Relaxed structures from a DFT study of one N2 molecule on free-standing monolayer 1H-MoS2 with a vacancy of one Mo and all its six S neighbours

They can include metastable forms, forms that only their symmetry keeps from distorting, and reference structures, such as a clean host or a free molecule. Many lattices were held, and may come from another functional. Learned potentials proposed many of the starting structures, and made any amorphous part.

A sheet (26 Mo, 2 N and 48 S atoms, net moment 6 μB), relaxed in r2SCAN+rVV10:
76
Lattice="14.2902 8.2505 0 -14.2902 8.2505 0 0 0 17" pbc="T T F"
S -4.716 4.534 5.744
S -1.555 4.524 5.73
S 1.547 4.524 5.73
S 4.709 4.534 5.744
S -7.92 4.577 5.738
S 7.913 4.578 5.737
S -9.605 7.331 5.725
S -6.362 7.325 5.742
S -3.167 7.34 5.741
S 3.159 7.34 5.742
S 6.354 7.326 5.742
S 9.597 7.332 5.725
S -0.004 7.354 5.739
S -8.017 10.075 5.75
S -4.777 10.099 5.742
S 4.769 10.099 5.742
S 8.01 10.075 5.749
S -1.568 10.156 5.746
S 1.561 10.156 5.747
S -3.162 12.9 5.718
S 3.155 12.899 5.718
S -11.365 9.923 5.771
S 11.358 9.924 5.769
S -0.003 13.143 5.78
Mo -4.655 2.695 7.294
Mo 4.649 2.695 7.294
Mo -1.408 2.754 7.292
Mo 1.4 2.756 7.293
Mo -9.528 5.507 7.294
Mo -6.324 5.477 7.294
Mo -3.151 5.486 7.293
Mo -0.004 5.493 7.293
Mo 3.144 5.486 7.293
Mo 6.317 5.478 7.294
Mo 9.522 5.508 7.293
Mo -11.206 8.056 7.293
Mo 11.201 8.058 7.291
Mo -7.976 8.236 7.294
Mo 7.969 8.236 7.294
Mo -4.769 8.254 7.293
Mo -1.583 8.289 7.293
Mo 1.575 8.289 7.293
Mo 4.762 8.254 7.293
Mo -6.392 10.995 7.293
Mo -3.176 11.037 7.293
Mo 3.169 11.037 7.293
Mo 6.385 10.995 7.294
Mo -0.004 11.13 7.292
Mo -1.739 13.914 7.291
Mo 1.733 13.913 7.292
S -4.716 4.534 8.844
S 4.709 4.535 8.844
S -7.92 4.577 8.85
S 7.914 4.578 8.849
S -6.362 7.325 8.846
S -3.167 7.34 8.845
S 3.159 7.34 8.845
S 6.355 7.326 8.846
S -0.005 7.354 8.847
S -11.363 9.925 8.814
S 11.359 9.924 8.816
S -8.016 10.075 8.838
S -4.776 10.099 8.845
S 4.769 10.099 8.845
S 8.01 10.075 8.838
S -1.567 10.156 8.838
S 1.56 10.156 8.838
S -0.004 13.142 8.802
S -1.555 4.523 8.856
S 1.547 4.524 8.857
S -9.605 7.331 8.863
S 9.599 7.332 8.861
S -3.16 12.901 8.867
S 3.154 12.9 8.868
N 0.016 0.014 10.376
N -0.496 16.163 11.282

A sheet (26 Mo, 2 N and 48 S atoms), relaxed in r2SCAN+rVV10:
76
Lattice="14.2902 8.2505 0 -14.2902 8.2505 0 0 0 17" pbc="T T F"
S 3.131 1.82 6.875
S 4.761 4.582 6.949
S 7.93 4.579 6.941
S 9.574 7.323 6.94
S -9.649 7.392 6.941
S 3.166 7.356 6.946
S 6.353 7.355 6.946
S -7.946 10.086 6.94
S -4.75 10.078 6.945
S -3.159 12.892 6.937
S 3.087 12.953 6.939
S -1.534 4.394 6.972
S -4.726 4.532 6.956
S 1.599 4.516 6.953
S -7.967 4.617 6.956
S -6.372 7.33 6.951
S -3.156 7.292 6.953
S 0.005 7.306 6.956
S 11.282 9.883 6.953
S -1.569 10.121 6.953
S 4.742 10.133 6.955
S 7.978 10.094 6.959
S 1.548 10.16 6.958
S -0.066 13.109 6.962
N 0.137 1.252 8.5
Mo -1.441 2.521 8.501
Mo 1.644 2.685 8.5
Mo -3.131 5.427 8.501
Mo 0.017 5.428 8.501
Mo -6.344 5.489 8.501
Mo 3.175 5.502 8.501
Mo 6.348 5.508 8.502
Mo 9.516 5.495 8.502
Mo -9.592 5.57 8.5
Mo 11.184 8.054 8.503
Mo -4.76 8.235 8.5
Mo -1.575 8.249 8.5
Mo -11.266 8.286 8.5
Mo -7.992 8.265 8.5
Mo 1.577 8.281 8.501
Mo 4.755 8.277 8.502
Mo 7.95 8.257 8.503
N -13.254 8.638 8.499
Mo 9.614 10.941 8.502
Mo -9.53 10.988 8.5
Mo -6.353 10.993 8.501
Mo -3.167 11.013 8.501
Mo 6.354 11.026 8.502
Mo -0.028 11.116 8.501
Mo 3.142 11.086 8.501
Mo -1.729 13.927 8.502
Mo 1.582 13.919 8.501
S -1.535 4.394 10.03
S -4.726 4.533 10.046
S 1.598 4.515 10.049
S -7.967 4.618 10.046
S -6.372 7.33 10.049
S -3.156 7.292 10.048
S 0.005 7.306 10.046
S -1.569 10.121 10.047
S 4.741 10.133 10.049
S 7.978 10.095 10.045
S 1.547 10.16 10.043
S -0.066 13.109 10.04
S 3.13 1.82 10.125
S 4.761 4.581 10.054
S 7.93 4.579 10.063
S 9.574 7.322 10.065
S -9.65 7.392 10.06
S 3.165 7.355 10.057
S 6.352 7.354 10.059
S 11.283 9.884 10.051
S -7.946 10.085 10.061
S -4.75 10.077 10.056
S -3.159 12.891 10.066
S 3.087 12.953 10.062

A sheet (26 Mo, 2 N and 48 S atoms, net moment 6 μB), relaxed in r2SCAN+rVV10:
76
Lattice="14.2902 8.2505 0 -14.2902 8.2505 0 0 0 17" pbc="T T F"
S -4.713 4.543 5.702
S -1.552 4.535 5.689
S 1.55 4.535 5.69
S 4.711 4.544 5.703
S -7.918 4.589 5.697
S 7.916 4.589 5.698
S -9.602 7.342 5.684
S -6.359 7.336 5.701
S 6.357 7.336 5.702
S 9.6 7.343 5.684
S -3.164 7.352 5.702
S -0.001 7.366 5.699
S 3.162 7.352 5.702
S -11.365 9.934 5.73
S 11.363 9.935 5.729
S -8.015 10.086 5.71
S -4.774 10.111 5.702
S 4.772 10.11 5.702
S 8.012 10.085 5.709
S -1.565 10.168 5.708
S 1.563 10.168 5.708
S -3.159 12.911 5.679
S 3.157 12.912 5.678
S 0 13.155 5.742
Mo -4.652 2.705 7.253
Mo 4.65 2.705 7.254
Mo -1.403 2.765 7.251
Mo 1.401 2.766 7.252
Mo -9.526 5.519 7.253
Mo -6.321 5.488 7.253
Mo -3.149 5.497 7.253
Mo -0.001 5.505 7.252
Mo 3.147 5.497 7.253
Mo 6.319 5.488 7.253
Mo 9.524 5.519 7.253
Mo -11.204 8.068 7.252
Mo 11.204 8.069 7.252
Mo -7.974 8.247 7.253
Mo 7.971 8.247 7.253
Mo -4.767 8.266 7.254
Mo -1.58 8.3 7.253
Mo 1.578 8.3 7.254
Mo 4.765 8.266 7.254
Mo -6.39 11.007 7.254
Mo -3.174 11.049 7.254
Mo 3.172 11.049 7.254
Mo 6.388 11.006 7.254
Mo -0.001 11.141 7.255
Mo -1.736 13.926 7.253
Mo 1.735 13.925 7.253
S -4.713 4.543 8.802
S -1.552 4.534 8.815
S 1.549 4.534 8.816
S 4.711 4.544 8.803
S -7.918 4.589 8.809
S 7.916 4.589 8.809
S -9.603 7.343 8.822
S -6.359 7.335 8.805
S 6.357 7.336 8.805
S 9.602 7.343 8.821
S -3.164 7.351 8.805
S -0.001 7.364 8.807
S 3.162 7.351 8.805
S -11.364 9.936 8.775
S 11.362 9.935 8.775
S -8.015 10.085 8.797
S -4.774 10.11 8.805
S 4.772 10.11 8.805
S 8.013 10.085 8.797
S -1.565 10.167 8.8
S 1.563 10.167 8.8
S -3.158 12.912 8.828
S 3.157 12.912 8.828
S -0.001 13.154 8.764
N 0.047 0.075 10.361
N -0.131 0.578 11.322

A sheet (26 Mo, 2 N and 48 S atoms, net moment 6 μB), relaxed in r2SCAN+rVV10:
76
Lattice="14.2902 8.2505 0 -14.2902 8.2505 0 0 0 17" pbc="T T F"
N -0.169 0.556 5.627
N 0 0.256 6.671
S -4.713 4.532 8.249
S -1.551 4.521 8.236
S 1.55 4.521 8.236
S 4.712 4.533 8.249
S -7.917 4.576 8.243
S 7.916 4.577 8.243
S -9.601 7.33 8.231
S -6.358 7.323 8.247
S -3.163 7.338 8.246
S 3.163 7.338 8.246
S 6.358 7.324 8.246
S 9.602 7.331 8.231
S -0.001 7.351 8.243
S -4.773 10.097 8.246
S 4.773 10.097 8.246
S -3.159 12.899 8.224
S 3.158 12.899 8.224
S -11.361 9.924 8.278
S 11.361 9.923 8.278
S -8.013 10.074 8.255
S 8.013 10.073 8.255
S -1.565 10.154 8.251
S 1.564 10.154 8.251
S 0 13.145 8.286
Mo -4.652 2.693 9.8
Mo 4.651 2.694 9.799
Mo -1.404 2.753 9.801
Mo 1.403 2.753 9.8
Mo -9.525 5.506 9.799
Mo -6.32 5.476 9.799
Mo -3.147 5.484 9.799
Mo -0.001 5.492 9.799
Mo 3.147 5.484 9.798
Mo 6.32 5.476 9.799
Mo 9.524 5.506 9.799
Mo -11.203 8.056 9.8
Mo 11.203 8.056 9.801
Mo -7.972 8.235 9.799
Mo 7.972 8.235 9.799
Mo -4.765 8.253 9.798
Mo -1.579 8.287 9.797
Mo 1.578 8.287 9.797
Mo 4.765 8.253 9.798
Mo -6.389 10.994 9.799
Mo -3.173 11.036 9.797
Mo 3.172 11.036 9.797
Mo 6.388 10.994 9.799
Mo 0 11.129 9.796
Mo -1.736 13.913 9.799
Mo 1.736 13.913 9.799
S -4.713 4.533 11.35
S 4.712 4.533 11.349
S -3.163 7.339 11.349
S 3.162 7.339 11.349
S -11.363 9.923 11.323
S 11.362 9.923 11.323
S -8.013 10.074 11.343
S -4.772 10.097 11.349
S 4.772 10.097 11.349
S 8.012 10.073 11.343
S -1.563 10.155 11.343
S 1.563 10.155 11.342
S 0 13.142 11.309
S -1.551 4.523 11.362
S 1.55 4.523 11.362
S -7.917 4.576 11.355
S 7.917 4.576 11.355
S -9.6 7.33 11.368
S -6.358 7.324 11.351
S 6.357 7.324 11.351
S 9.6 7.33 11.368
S -0.001 7.353 11.352
S -3.158 12.898 11.373
S 3.157 12.898 11.373
